{"formula": "trigonal PbTiTeO6", "sg": "P312, No. 149", "xc": "mBJ", "average electron effective mass [m₀]": 1.16}
{"formula": "rhombohedral indium gallium aluminum nitride (In2Ga2AlN5)", "sg": "R3m, No. 160", "xc": "DFT (LDA)", "average electron effective mass [m₀]": 0.10}
{"formula": "YGa4AlAs6", "sg": "P3m1", "xc": "DFT-PBEsol", "average electron effective mass [m₀]": 0.08}
{"formula": "rhombohedral sodium indium iodide (Na3InI6)", "sg": "R-3, No. 148", "xc": "r2SCAN+D3(BJ)-ATM", "average electron effective mass [m₀]": 0.62}
{"formula": "rhombohedral lithium nitride (LiN3)", "sg": "R-3m, No. 166", "xc": "DFT (r2SCAN)", "average electron effective mass [m₀]": 1.56}
{"formula": "orthorhombic rubidium copper gold carbide (Rb2CuAuC4)", "sg": "Pmmm, No. 47", "xc": "DFT (r2SCAN)", "average electron effective mass [m₀]": 0.37}
{"formula": "trigonal calcium bismuth oxide (CaBi2O6)", "sg": "P-31m, No. 162", "xc": "MGGAC", "average electron effective mass [m₀]": 0.39}
{"formula": "LaMoN3", "sg": "Cmcm", "xc": "mBEEF", "average electron effective mass [m₀]": 1.09}
{"formula": "K6O2Se", "sg": "P-31m", "xc": "mBJ", "average electron effective mass [m₀]": 0.59}
{"formula": "orthorhombic cesium tin antimonide (Cs2SnSb2)", "sg": "Ibam, No. 72", "xc": "rev-vdW-DF2", "average electron effective mass [m₀]": 0.93}
{"formula": "monoclinic Mg2Zn3SSe4", "sg": "Cm, No. 8", "xc": "DFT-PBEsol", "average electron effective mass [m₀]": 0.14}
{"formula": "BeMgSi2P4", "sg": "I-4", "xc": "mBJ", "average electron effective mass [m₀]": 0.40}
{"formula": "Al2B3P4Sb", "sg": "R3m", "xc": "optB88-vdW", "average electron effective mass [m₀]": 0.37}
{"formula": "orthorhombic Tl2GeClBr3", "sg": "Immm, No. 71", "xc": "DFT-PBEsol", "average electron effective mass [m₀]": 0.14}
{"formula": "tetragonal beryllium copper gallium selenide (Be2CuGaSe4)", "sg": "I-42m, No. 121", "xc": "v2-sregTM", "average electron effective mass [m₀]": 0.44}
{"formula": "rhombohedral Al2NP", "sg": "R3m, No. 160", "xc": "hybrid DFT (HSE06)", "average electron effective mass [m₀]": 0.22}